Compound & Symmetry & System & Method & Remark & Result \\
\hline
NbWS₃Se & C2/m & two-dimensional structure, 1 monolayer & PBE+D3(BJ) & doubtful & work function φ 5.6 eV \\
marcasite-type osmium diantimonide & - & - & LDA & - & calculated minimum direct band gap 0.748 eV \\
SiO2 & - & (001) film, about 9 Å thick, with Se for the outermost O & r2SCAN & - & calculated band gap 2.9 eV \\
(110) Co₂CdSi surface & P4/mmm & 3.9 Å thin film & PBEsol & doubtful: it includes the strain energy of another functional's geometry & E_surf 2.0 J/m2 \\